First-principles data

W2Os4GaSb [P4/mmm]
functional: r2SCAN
remark: the magnetic order is undecided
largest atomic moment: 0.73 μB
magnetisation: 0.11 T
size of the spin polarisation at Fermi level: 32 %
lead of parallel spins over the best other order: 2 meV per magnetic atom

OsGa [Pm-3m]
functional: PBE
formation energy: 0.12 eV/atom